With LAK on r2SCAN+rVV10 geometries, we obtain for HfS2 (P-3m1) with 4.17% of the Hf sites occupied by Nb (6.2×10²⁰ cm⁻³) (bulk layered crystal, periodic array of neutral dopants, at the undoped r2SCAN+rVV10 lattice, site symmetry 2/m, no spin-orbit coupling) (remark: not checked against measurements; another form is close in energy, and other methods may prefer it) a fraction of the conduction band edge state on niobium of 24 % and a CBM spin splitting (minority − majority) of 0.073 eV.
With LAK on r2SCAN geometries, we obtain for MgZnO2 (Pmc21) with Nb on 3.12% of the Mg sites (6.6×10²⁰ cm⁻³) (ordered alloy, periodic array of neutral dopants, at the undoped r2SCAN lattice, no spin-orbit coupling) (remark: not checked against measurements) a fraction of the conduction band edge state on niobium of 1.3 % and a CBM spin splitting (minority − majority) of 0.025 eV.